First-principles data

| Compound | Space group | Method | Remark | Result |
|---|---|---|---|---|
| Ba2LaMoO6 | P21/c, #14 | r2SCAN+U | - | mean combined spin moment of each Mo atom and the polarization it induces 1 μ_B |
| GdPd2O4 | I41/a, #88 | DFT-r2SCAN | - | mean combined spin moment of each Gd atom and the polarization it induces 6.93 μ_B |
| BaWF5 | C2/c, #15 | r2SCAN+U | - | mean combined spin moment of each W atom and the polarization it induces 3 μ_B |
| WP2O7 | P21, #4 | r2SCAN+U | - | mean combined spin moment of each W atom and the polarization it induces 2 μ_B |
| Zn2Mn(PO4)2 | P-1 | r2SCAN+U | - | mean combined spin moment of each Mn atom and the polarization it induces 5 μ_B |
| MnZrF6 (manganese hexafluorozirconate) | C2/m, #12 | r2SCAN+U+rVV10 | - | mean combined spin moment of each Mn atom and the polarization it induces 5 μ_B |
| BaPr2CuO5 | P4/mbm, #127 | r2SCAN+U | - | mean combined spin moment of each Cu atom and the polarization it induces 1 μ_B |
| TbMn4Al8 | I4/mmm, #139 | DFT-r2SCAN | With all its spins parallel, the crystal lies 21 meV per spin above this order in r2SCAN, which is far less than in the model. So its spins don't follow the model, and none of these values can be relied on | mean combined spin moment of each Mn atom and the polarization it induces 2.55 μ_B |
| CsAcCoO4 | P21/m, #11 | r2SCAN+U | - | mean combined spin moment of each Co atom and the polarization it induces 5 μ_B |
| Li2Mn3CrO8 | C2/m, #12 | r2SCAN+U | - | mean combined spin moment of each Cr atom and the polarization it induces 3 μ_B |
| NbCrGaC | P-3m1, #164 | DFT-r2SCAN | - | mean combined spin moment of each Cr atom and the polarization it induces 2.22 μ_B |
| In3MoO7 | P21, #4 | DFT-r2SCAN | - | mean combined spin moment of each Mo atom and the polarization it induces 0.99 μ_B |
| RbSr2OsO5 | Immm, #71 | DFT-r2SCAN | - | mean combined spin moment of each Os atom and the polarization it induces 2.64 μ_B |
| CsFePO4·6H2O | Imm2, #44 | r2SCAN+U | - | mean combined spin moment of each Fe atom and the polarization it induces 4 μ_B |
| Hg2Mn2SF6 | Fd-3m | r2SCAN+U | - | mean combined spin moment of each Mn atom and the polarization it induces 5 μ_B |
| CuCrGeS4 | Imma, #74 | DFT-r2SCAN | - | mean combined spin moment of each Cr atom and the polarization it induces 3 μ_B |